DFT results

Task: estimate the r2SCAN+rVV10 result for ordered Sn0.5Si0.5C3 (space group Amm2) (-1% uniaxial deformation along [010]) (remark: doubtful: the k-mesh, or the interpolation on it, may be too coarse).
Answer: reflectance (589 nm) 14.43 %, n at 589 nm 1.674 and extinction coefficient k at 589 nm 0.821

Task: estimate the PBEsol result for RbKZnSe (space group F-43m) (on the lattice of RbKZnTe).
Answer: bulk elastic modulus 10 GPa